Computed values

Formula, Symmetry, Case, Functional, Remark, Result
MgSn3O4, Amm2, -, RPBE+D3, -, hole mass (harmonic mean over directions) 0.863 m_e
WSSe, R3m, -, PBE+D3(BJ), -, hole mass (harmonic mean over directions) 0.697 m_e
ordered Bi2SeS1.5Te0.5, Cm, -, PBE+D3, -, hole mass (harmonic mean over directions) 0.337 m_e; energy of mixing from Bi4Se5Te and Bi4S5Te in the C2/m structure -0.973 meV/atom
Mg2CdZnS3O, Pm, -, PBEsol, -, hole mass (harmonic mean over directions) 0.626 m_e; shear modulus (Hill average) 21.26 GPa; Young's modulus (Hill average) 58.13 GPa; highest zone-centre vibration of the computed cell 545.3 cm⁻¹; energy of mixing from Mg2CdZnO4 and Mg2CdZnS4 in the Pm structure 20.71 meV/atom; Poisson's ratio (Hill average) 0.367
Pb3SnI8, P2/m, -, LDA, -, hole mass (harmonic mean over directions) 0.967 m_e
ordered Cd0.5Zn0.5Se0.25Te0.75, R3m, -, r2SCAN+D3(BJ), -, hole mass (harmonic mean over directions) 0.263 m_e
ordered Zn0.75Cd0.25O, P-43m, -, WC, -, hole mass (harmonic mean over directions) 0.252 m_e; shear modulus (Hill average) 38.98 GPa; Young's modulus (Hill average) 108.0 GPa; highest zone-centre vibration of the computed cell 532.0 cm⁻¹; energy of mixing from CdO and ZnO in the F-43m structure 23.97 meV/atom; Poisson's ratio (Hill average) 0.386
ordered AlAs0.5Sb0.5, Cm, -, revPBE+D3, -, hole mass (harmonic mean over directions) 0.209 m_e
ordered In0.5Ga0.25Al0.25P, Pm, -, PBE, -, hole mass (harmonic mean over directions) 0.220 m_e
ordered LiAl0.75Ga0.25O2, C2, -, LDA, doubtful, hole mass (harmonic mean over directions) 2.405 m_e
LiY3S3TeSe, P-6, -, PBE, -, hole mass (harmonic mean over directions) 0.819 m_e; highest zone-centre vibration of the computed cell 436.1 cm⁻¹; energy of mixing from LiY3S3Se2 and LiY3S3Te2 in the P-62m structure -2.894 meV/atom
RbTl3Ga4Se4Te4, C222, -, LDA, -, hole mass (harmonic mean over directions) 0.453 m_e
Pb6SeSTe4, Cmmm, -, TPSS, doubtful: the gap is so narrow that the bands may be inverted, hole mass (harmonic mean over directions) 0.122 m_e
SnSi2Ge3, I-4m2, -, GLLB-SC, -, hole mass (harmonic mean over directions) 0.073 m_e
NbNO, C2/m, -, vdW-DF-cx, doubtful, hole mass (harmonic mean over directions) 1.732 m_e
Hf2ZrS2Se4, Cm, "freestanding sheet, 2-layer-thick film", PBE+D3(BJ), -, hole mass (harmonic mean over directions) 0.184 m_e
GaAlS3, C2/m, -, RPBE, doubtful, hole mass (harmonic mean over directions) 0.484 m_e
β-GaSe, -, "freestanding sheet, 1-layer-thick film", r2SCAN+D3(BJ), -, hole mass (harmonic mean over directions) 2.925 m_e
ordered Sc0.6Al0.2Ga0.2N, Cmcm, -, PBE, -, hole mass (harmonic mean over directions) 0.325 m_e; energy of mixing from Sc3Ga2N5 and Sc3Al2N5 in the I4/mmm structure -0.610 meV/atom
Ca4SnPbO8, P2/m, -, PBEsol, doubtful, hole mass (harmonic mean over directions) 2.314 m_e
GeSb2Se4, R3m, -, revPBE, doubtful: the gap is so narrow that the bands may be inverted, hole mass (harmonic mean over directions) 0.185 m_e
GaAlB4As6, Cm, -, PBE, -, hole mass (harmonic mean over directions) 0.248 m_e; energy of mixing from GaAl5As6 and GaB5As6 in the Cm structure 59.76 meV/atom
HfZr3O8, I-42m, -, PBEsol, doubtful, hole mass (harmonic mean over directions) 1.613 m_e
SrCaPt3O8, R3m, -, PBE, -, hole mass (harmonic mean over directions) 2.714 m_e; energy of mixing from Ca2Pt3O8 and Sr2Pt3O8 in the R-3m structure 4.939 meV/atom
ordered BiSbSe1.5S1.5, Pm, -, PBE+D3(BJ), doubtful: the gap is so narrow that the bands may be inverted, hole mass (harmonic mean over directions) 0.416 m_e
M-YNbO4, -, -, PBEsol, -, hole mass (harmonic mean over directions) 1.792 m_e
Ba4Hf2ZrPbO12, I4/mmm, -, r2SCAN, -, hole mass (harmonic mean over directions) 1.836 m_e
ordered Cd0.5Hg0.5Br2, C2/m, "freestanding sheet, 2-layer-thick film", PBEsol+D3(BJ), doubtful, hole mass (harmonic mean over directions) 0.908 m_e
ordered Al0.5Ga0.5InO3, R3, -, PBEsol, -, hole mass (harmonic mean over directions) 1.681 m_e; highest zone-centre vibration of the computed cell 654.9 cm⁻¹; energy of mixing from AlInO3 and GaInO3 in the R3c structure 3.777 meV/atom
LaYH6O6, P-6, -, PBEsol, -, hole mass (harmonic mean over directions) 0.994 m_e; highest zone-centre vibration of the computed cell 3660 cm⁻¹
In3Ga3Se4Te2, Cm, "freestanding sheet, 1-layer-thick film", revTPSS, -, hole mass (harmonic mean over directions) 0.271 m_e
SnPtS2Se2, P2/m, "sheet, 3 layers", rev-vdW-DF2, -, hole mass (harmonic mean over directions) 0.768 m_e